DFT results

| Compound | Space group | Case | Theory | Net spin moment of the cell [μB] | Largest spin moment on one atom [μB] |
|---|---|---|---|---|---|
| Ta2O5 | Cmmm | Fe substituting for Ta, 1 in 8 | DFT-r2SCAN | 3 | 2.170 |